We ran r2SCAN on KGaC2O6 (#148) and found that its effective mass of electrons is 1.01 m_e.

When MgCoIrSn (#216) is calculated with LDA, the E_f is -0.23 eV per atom.